{"formula": "GeSi3", "sg": "P-4m2", "case": "Re on Si's site, an ordered alloy, on the 1c site with 4 Si neighbours at a mean 2.36 Å", "xc": "r2SCAN with HSE06 band edges", "remark": "this method missed its lab check on levels", "0–0 transition energy for electron capture starting from charge state 0 [eV]": 0.60, "reorganization energy for electron capture by the q = 0 defect [eV]": 0.08, "full width at half maximum of the emission band at 300 K for electron capture at charge 0 [eV]": 0.15}
{"formula": "the gas-phase reaction Al(N(CH3)2)Cl2 → Al(CH3NCH2)Cl2 + H", "xc": "optB88-vdW//PBE0-D3(BJ)", "remark": "not checked against measurements", "enthalpy change for the reaction at 298 K [kJ mol⁻¹]": 372.4}
{"formula": "the gas-phase reaction AuMe(thf) → AuMe + THF", "case": "thf: tetrahydrofuran", "xc": "a collision-limit estimate on PBE0-D3(BJ)", "remark": "not checked against measurements", "log10 of an upper bound on the high-pressure rate constant in s⁻¹ at 200 °C": 8.7, "log10 of an upper bound on the high-pressure rate constant in s⁻¹ at 300 °C": 10.3, "log10 of an upper bound on the high-pressure rate constant in s⁻¹ at 400 °C": 11.3}
{"formula": "amorphous form of InGaZnO4", "case": "O atom (bonded to 1 In, 1 Ga and 2 Zn; to 1 In, 1 Ga and 1 Zn without the defect; 3.79 Å from the defect) at an O vacancy (charge +2; the missing O was bonded to 1 In, 1 Ga and 1 Zn; nearest metals In at 2.1 Å, Ga at 2.3 Å, Zn at 2.4 Å, In at 3.0 Å and In at 3.4 Å)", "xc": "LAK on r2SCAN geometries", "remark": "such values missed their lab check; a learned potential made the glass", "¹⁷O C_Q [MHz]": 3.40}
{"formula": "cleavage of bromine from surface-bound WBr4, with WBr3 and Br both staying adsorbed, on tetragonal WSi2(112) terminated by silicon", "xc": "harmonic transition-state theory on RPBE//rev-vdW-DF2", "remark": "the surface itself rearranges; the saddle has no imaginary mode on a rigid slab; the saddle is mainly another motion than the bond's breaking; further bonds break past the saddle", "log10 of the rate constant of the forward reaction in s⁻¹ at 200 °C": 11.8, "log10 of the rate constant of the forward reaction in s⁻¹ at 300 °C": 11.9, "log10 of the rate constant of the forward reaction in s⁻¹ at 400 °C": 12.0}
{"formula": "amorphous Si3N4 with 4.3 NH2 and 4.3 NH per nm²", "case": "reaction N-H* + Hf(NMe2)4 → N-Hf(NMe2)3* + HNMe2 (first ligand exchange), 1.16 nm² cell", "xc": "ωB97M-V//r2SCAN+rVV10", "remark": "not checked against measurements; one patch of a glass that a learned potential made", "energy change from the separated reactants to the separated products, at the energetically preferred site found [eV]": -1.42}
{"formula": "C2H4 adsorbed on bare α-quartz SiO2(0001) with siloxane-bridge termination", "case": "coverage 0.70 per nm², intact", "xc": "ωB97M-V//r2SCAN+rVV10", "remark": "not checked against measurements", "binding energy to the surface (negative if bound) [eV]": -0.20}
{"formula": "monoclinic Ga2O3", "case": "Hf_Ga, octahedral Ga site, charge +1, no free-carrier scattering, 1e20 defects/cm³, 300 K, relaxation-time approximation", "xc": "HSE06 (partly with r2SCAN force constants) + T-matrix and Boltzmann transport", "remark": "the same calculation in r2SCAN missed its lab check on dopants that give free carriers; the defect's scattering is probably a little low", "frequency below which phonons carry 50% of the heat [THz]": 2.0, "phonon mean free path at 50% cumulative thermal conductivity [nm]": 58}
{"formula": "unimolecular decomposition Ga(GeH3)Cl2⁻ → GeH3 + GaCl2⁻ in vacuum", "xc": "ωB97M-V//ωB97X-D3(BJ)", "remark": "not checked against measurements", "0 K dissociation energy [eV]": 1.21}
{"formula": "gaseous CF3Cl", "case": "name: chlorotrifluoromethane", "xc": "CCSD(T)//ωB97X-D3(BJ)", "vertical ionisation energy (VIE) [eV]": 13.06, "adiabatic ionization potential [eV]": 12.35}
{"formula": "Si-doped polar orthorhombic Hf0.5Zr0.5O2 (Pca2₁) with Si on 6.25% of cation sites", "case": "(001) film at -2% biaxial strain, one quasi-random Hf15Zr15Si2O64 cell, single domain, axis 1 the long one and 3 along the polarization as counted from fluorite", "xc": "DFT-PBEsol", "remark": "not checked against measurements", "elastic modulus C44 [GPa]": 81, "elastic modulus C55 [GPa]": 66, "elastic modulus C66 [GPa]": 117}
{"formula": "the reaction CO2* → CO* + O* on Al/Co-terminated CoAl(110)", "xc": "RPBE//rev-vdW-DF2", "remark": "not checked against measurements", "reaction energy E_rxn, non-interacting separate adsorbates [eV]": -1.52}